Calculated properties

Q: What does r2SCAN ΔSCF on HSE06+D3(BJ) geometries give for an O atom (bonded to 4 Sn at 2.19 to 2.25 Å; 2.9 Å into the SnO from the interface) in a stack of a-Al₂O₃-coated SnO(001) (remark: atoms' shifts narrowly missed their lab check; one small model of the interface)?
A: The O 1s BE shift (reference: mean peak position inside the SnO) is -0.10 eV.

Task: estimate the DFT-LDA result for the polar Pca2₁ phase of ZrO₂ with 3.12 cat.% Ta and N on 1.56% of anion sites (zero stress, single Zr₃₁TaO₆₃N SQS, lowest-energy unconstrained switching path found, 32 f.u. reversed) (remark: not checked against measurements; its saddle is one of uniform reversal).
Answer: energy barrier for polarization reversal 36.9 meV per formula unit